DFT results

Fe2LiNaF6 in Amm2 (uniaxial strain ∥ [001]: -1%) was studied in DFT-PBEsol, where its longest distance from Fe to its first shell of neighbours equals 2.072 Å and its mean transverse strain equals 0.342 %.